First-principles data

When the point defect Cu_Si in 4H-SiC (4H crystal, h site of the Si sublattice, uncharged defects, spin 2S = 3, n_def = 1×10²⁰ cm⁻³) is calculated with r2SCAN + T-matrix and Boltzmann transport (remark: this method missed its lab check; leaves out scattering by the defect's spin or reorientation), the mean phonon-defect scattering rate at 2 THz (force-constant perturbation only) is 0.12 ns⁻¹, the mean phonon-defect scattering rate at 3 THz (force-constant perturbation only) is 0.60 ns⁻¹, the mean phonon-defect scattering rate at 4 THz (force-constant perturbation only) is 2.0 ns⁻¹, the mean phonon-defect scattering rate at 6 THz (force-constant perturbation only) is 19 ns⁻¹, the mean phonon-defect scattering rate at 8 THz (force-constant perturbation only) is 140 ns⁻¹ and the mean phonon-defect scattering rate at 12 THz (force-constant perturbation only) is 90 ns⁻¹.